{"formula": "RbAgPbF6", "sg": "P312", "xc": "r²SCAN+SOC", "enthalpy of formation [eV per atom]": -2.1}
{"formula": "BSi2As", "sg": "I-42d", "case": "ε_biax = +0.75% in the (001) plane", "xc": "PET-MAD-S 1.6+D3(BJ) (machine-learned potential)", "wavenumber of the lowest-lying optical phonon at the Brillouin zone centre (negative if imaginary) [1/cm]": 155.6}
{"formula": "AlTlCu2Te4", "sg": "I-42m", "xc": "DFT (r2SCAN)", "enthalpy of formation [eV per atom]": -0.3}
{"formula": "CsPSSe2", "sg": "Immm", "xc": "PET-OMAD-S (machine-learned potential)", "volume per atom [Å3/atom]": 32}
{"formula": "La3NiAl5", "sg": "P-62m", "xc": "hybrid DFT (HSE06)", "enthalpy of formation [eV per atom]": -0.5}
{"formula": "Cu2RhMg3", "sg": "P4/mmm", "xc": "DFT (LDA)", "remark": "without LO-TO splitting", "highest-frequency Γ mode without LO–TO splitting [1/cm]": 327}
{"formula": "NbWTiC3", "sg": "P3m1", "xc": "DFT (r2SCAN)", "density [g cm⁻³]": 7.494, "average nearest-neighbor distance [Å]": 2.021, "unit-cell edge length a [Å]": 3.348, "c lattice constant [Å]": 8.230, "mean distance between the titanium site and the 4 closest atoms [Å]": 2.052}
{"formula": "Sr2Sc2O5", "sg": "C2/m", "case": "at 10 GPa", "xc": "DFT (r2SCAN)", "total (electronic + ionic) dielectric constant": 13}